Simulation summary

Task: estimate the HSE06 result for the (010) surface of LaYPt2 (Amm2) (5.7 Å film).
Answer: calculated Eg 0.00 eV